Calculated properties

With DFT (r2SCAN), we obtain for an N dangling bond (backed by two Ga and one Al) with O in place of the N near the interface of SiO2 on the polar faces of Al0.25Ga0.75N (1.1 Å into the Al0.25Ga0.75N from interface 2, the N face, (000-1), of Al0.25Ga0.75N against SiO2) (remark: one site in one model; not checked against measurements) a passivation reaction energy (negative if exothermic) exchanging atoms with O2 molecules and N2 molecules (Fermi level at mid-gap of Al0.25Ga0.75N) of -4.30 eV.

With DFT (r2SCAN), we obtain for an N dangling bond (backed by three Ga) with O in place of the N near the interface of Al2O3 on GaN(0001) (1.2 Å into the GaN from interface 2, the N face, (000-1), of GaN against Al2O3) (remark: one site in one model; not checked against measurements) a passivation reaction energy (negative if exothermic) exchanging atoms with O2 molecules and N2 molecules (Fermi level at mid-gap of GaN) of -3.94 eV.

Calculations on an N dangling bond (backed by three Ga) with O in place of the N near the interface of Al2SiO5 on GaN(0001) (distance from interface 2 1.2 Å, within GaN, (000-1) N-face in contact with Al2SiO5) with HISS (remark: one site in one model; not checked against measurements) yield a passivation reaction energy (negative if exothermic) exchanging atoms with O2 molecules and N2 molecules (Fermi level at mid-gap of GaN) of -4.41 eV.

With HISS, we obtain for an N dangling bond (backed by two Si) with O in place of the N near the interface of nitrided SiO2 on Si0.75Ge0.25(110) strained to Si (0.2 Å from interface 2 on the Si0.75Ge0.25 side) (remark: one site in one model; the defect moves or rebonds away from this site; not checked against measurements) a passivation reaction energy (negative if exothermic) exchanging atoms with O2 molecules and N2 molecules (Fermi level at mid-gap of Si0.75Ge0.25) of -3.76 eV.